W self-diffusion along the coherent interface of W(001) with TiN(001), 1:1 heterointerface supercell, azimuthal angle 0°, misfit strain of 5.9% and 5.9% accommodated in TiN
functional: r²SCAN
remark: this method missed its lab check; an idealized interface
vacancy migration barrier along [010] (W vacancy): 2.58 eV
vacancy migration barrier along [-100] (W vacancy): 2.58 eV
W self-interstitial Em ∥ [010]: 1.36 eV
W self-interstitial Em ∥ [-100]: 1.36 eV